a-InZnO (In:Zn = 1:2), Zn atom (bonded to 4 O; 3.87 Å from the defect) at interstitial H (charge -1; as H on metal; nearest metals Zn at 1.7 Å, Zn at 1.7 Å, Zn at 2.6 Å, Zn at 2.7 Å and Zn at 2.9 Å)
functional: r2SCAN
remark: not checked against measurements; a learned potential made the glass; usually not the lowest form at this charge; includes a lasting rearrangement of the glass; without the cell's charged background, about 0.2 eV higher per unit of positive charge; with the core hole its sign may differ
initial-state Zn 1s core-level binding energy shift relative to the Zn average in the defect-free film: -0.08 eV
initial-state ΔBE(Zn 1s) vs. the same atom without the defect: -0.01 eV

amorphous InGaZnO_x (In/Ga/Zn molar ratio 2/3/1), Zn atom (bonded to 4 O; 3.23 Å from the defect) at interstitial H (charge +1; as a hydroxyl; nearest metals Ga at 2.3 Å, Zn at 2.5 Å, In at 2.6 Å, Ga at 3.0 Å and In at 3.2 Å)
functional: r2SCAN
remark: not checked against measurements; a learned potential made the glass; without the cell's charged background, about 0.2 eV higher per unit of positive charge; with the core hole its sign may differ
initial-state Zn 1s core-level binding energy shift relative to the Zn average in the defect-free film: 0.07 eV
initial-state ΔBE(Zn 1s) vs. the same atom without the defect: 0.06 eV